Simulation summary

Compound & Case & Theory & Remark & Transition level above valence band of orthorhombic HfO2 (+2/+1) [eV] \\
\hline
V_O–NH complex near the o-HfO$_2$(100)/a-SiO$_2$ interface & 0.3 Å into the orthorhombic HfO2 from interface 1 & r²SCAN & one site in one model; a metastable level in HSE06; a nearby site is lower; a lower state of another sort isn't counted; includes a wider rearrangement of the stack; its depth differs with its charge; the same calculation in HSE06 missed its lab check & 0.94 \\